Compound & Space group & Functional & Remark & Result \\
\hline
Ni7Cu4Zn & P-1 & r2SCAN & - & ΔHf 0.01 eV/atom \\
La2Pt4CuZn3 & P-4m2, no. 115 & r2SCAN & metallic, and in good metals electrons carry most of the heat & Pugh's ratio B/G 4.45; longitudinal sound velocity vL 3.72 km s⁻¹; transverse sound velocity 1.55 km s⁻¹; Debye velocity 1.75 km s⁻¹; θ_Debye 196 K; minimum lattice thermal conductivity κ_min 0.53 W m-1 K-1 \\
TeSeF & P-1, no. 2 & r²SCAN+rVV10 & - & Te-5s N(EF) per eV per Te atom 0.003; Te-5p N(EF) per eV per Te atom 0.087; Se-4p N(EF) per eV per Se atom 0.018; F-2p N(EF) per eV per F atom 0.005 \\
Ba3RhC4 & C2/m, no. 12 & r2SCAN & - & smallest carbon–carbon separation d_min 1.29 Å; shortest Rh–C distance 1.98 Å; shortest Ba–C distance 2.91 Å \\